[r2SCAN] rutile germania (space group P4_2/mnm), migration of the Cl_{O}–Va_{O} pair, path: the lowest for long-range travel, charge +1 (remark: a rival form or path lies close; it may have changed its form; not checked against measurements): migration barrier E_m (ε_biaxial = -2%, (001) plane) = 5.097 eV
[r2SCAN] theta-Al2O3 (space group C2/m), Pd migration by the interstitial mechanism, path: the lowest for long-range travel along one line, charge +2 (remark: a rival form or path lies close; a doubtful electronic state; it may have changed its form; not checked against measurements): migration barrier E_m (ε_biaxial = -2%, (001) plane) = 1.641 eV